Computed values

Compound; Symmetry; Case; Theory; Directionally averaged hole effective mass (harmonic mean) [mₑ]; Strain energy E_s [meV per atom]; Average in-plane stress (tensile positive) [GPa]
KBiZr2O6; C2/m; +1.5% biaxial strain in the (010) plane, other dimensions held; PBE; 0.696; 4.883; 2.695